Computed values

Hf2ZrTiN4 in P4/mmm, C substituting for N (next to 4 Hf and 2 Zr), 1 in 16 by DFT-PBEsol -> electronic density of states near the Fermi level (within about 0.4 eV) 0.371 states/eV per atom
Zr2Nb2CN in P4mm, no. 99 by DFT-PBEsol -> electronic density of states near the Fermi level (within about 0.4 eV) 0.723 states/eV per atom, G_VRH 85.72 GPa, Hill-averaged Young's modulus 224.3 GPa, C11 335.1 GPa, C12 157.2 GPa, C13 119.8 GPa